ωB97X-D3(BJ) predicts that gaseous Ir(CO)(NO)⁻ (doublet, anion of: carbonyl(nitrosyl)iridium) has a d(Ir–C) of 1.820 Å, a d(Ir–N) of 1.807 Å and a C-Ir-N bond angle of 138 deg. r2SCAN-D4//ωB97X-D3(BJ) predicts that the gas-phase dissociative ionization e⁻ + SiMe(NMe2)2 → Si(NMe2)2⁺ + CH3 + 2 e⁻ (remark: not checked against measurements) has a 0 K thermochemical limit for the reaction of 9.03 eV. scalar-relativistic r2SCAN gives the isolated neutral Mn–Pd diatomic system (lowest-energy state found, μ > 0 for Pd(δ+) polarity) a μ(R = 0.25 Å) of -1.77 D, a μ(R = 0.3 Å) of 0.63 D, a μ(R = 0.35 Å) of 1.57 D, a μ(R = 0.4 Å) of 1.41 D, a μ(R = 0.45 Å) of 1.61 D and a μ(R = 0.5 Å) of 2.32 D. transition-state theory on HSE06-D3(BJ)//r2SCAN+rVV10 with a ωB97M-V cluster correction predicts that the etch step (*Ge)2(*GeH)GeH + HF(g) → (*Ge)(*GeH)GeHF + *GeH (HF breaking the Ge-Ge back bond) on Ge(100)-(2×1), with one H on each dimer atom (1.28 nm² cell) (remark: r2SCAN+rVV10 missed its lab check on barriers) has a log10(r/s⁻¹) for barrier crossing per vacant site from the gas at 1 Torr and 25 °C of -24.5, a log10(r/s⁻¹) for barrier crossing per vacant site from the gas at 1 Torr and 250 °C of -12.6, a log10(r/s⁻¹) for barrier crossing per vacant site from the gas at 1 Torr and 600 °C of -6.2, a common logarithm of the rate coefficient in s⁻¹ for crossing the barrier from the adsorbed state at 25 °C of -18.3 and a common logarithm of the rate coefficient in s⁻¹ for crossing the barrier from the adsorbed state at 250 °C of -5.3.